Calculated properties

InGaZnO4 [P2/m], Al on Zn's site next to Li on Zn's site, Ga and Zn ordered in rows, charge +1, spin 1/2, about C1 symmetry, nucleus: O with 1 Ga at 1.92 Å, 1 Li at 2.01 Å and 1 Zn at 2.04 Å, with the most spin
functional: hybrid DFT (HSE06)
p-projected spin magnetization within the atom's PAW sphere: 0.673 electrons

monoclinic zirconium dioxide [No. 14], Hg atom occupying a Zr lattice site, charge -1, spin 1/2, about C1 symmetry, nucleus: O with 2 Zr at 2.01 to 2.10 Å and 1 Hg at 2.12 Å, 2.69 Å from the atom with the most spin
functional: hybrid DFT (HSE06)
remark: this charge is never the stable one
p-projected spin magnetization within the atom's PAW sphere: 0.174 electrons

BN [F-43m], C on B's site next to Mg on B's site, charge +1, spin 1/2, about Cs symmetry, nucleus: N with 3 B at 1.52 to 1.53 Å and 1 Mg at 1.85 Å, with the most spin
functional: hybrid DFT (HSE06)
p-projected spin magnetization within the atom's PAW sphere: 0.330 electrons

MgO (magnesia), S atom occupying an O lattice site, charge +3, spin 1/2, about C1 symmetry, nucleus: O with 6 Mg at 2.12 to 2.28 Å, 2.51 Å from the atom with the most spin
functional: hybrid DFT (HSE06)
remark: this charge is never the stable one
p-projected spin magnetization within the atom's PAW sphere: 0.311 electrons

HfO2 [Pca21], Y on Hf's site, charge 0, spin 1/2, about C1 symmetry, nucleus: O with 3 Hf at 2.13 to 2.25 Å and 1 O at 2.34 Å, with the most spin
functional: hybrid DFT (HSE06)
remark: a lower, rearranged state exists; the defect's images may have set the spin's place; the electron may be partly the host's own
p-projected spin magnetization within the atom's PAW sphere: 0.488 electrons

HfZrO4 (HZO) [No. 7], complex formed by an Y atom occupying a Hf lattice site and a La atom occupying a Hf lattice site, polar orthorhombic phase, Hf and Zr in alternate (001) planes, charge -1, spin 1/2, about C1 symmetry, nucleus: O with 1 Zr at 2.07 Å, 1 O at 2.13 Å, 1 Y at 2.22 Å and 1 La at 2.29 Å, with the most spin
functional: hybrid DFT (HSE06)
remark: this charge is never the stable one
p-projected spin magnetization within the atom's PAW sphere: 0.473 electrons

rutile SnO2 [P42/mnm], Ca on Sn's site, charge +1, spin 3/2, about Cs symmetry, nucleus: O with 3 Sn at 2.04 to 2.12 Å, 2.8 Å from the atom with the most spin, mean of 2 alike
functional: hybrid DFT (HSE06)
remark: the ground state is unsure
p-projected spin magnetization within the atom's PAW sphere: 0.046 electrons

corundum (aluminum oxide), complex formed by a Zn atom occupying an Al lattice site and a La atom occupying an Al lattice site, charge 0, spin 1/2, about C1 symmetry, nucleus: O with 2 Al at 1.87 to 1.91 Å, 1 Zn at 2.06 Å, 1 O at 2.14 Å and 1 La at 2.19 Å, 2.14 Å from the atom with the most spin
functional: hybrid DFT (HSE06)
p-projected spin magnetization within the atom's PAW sphere: 0.304 electrons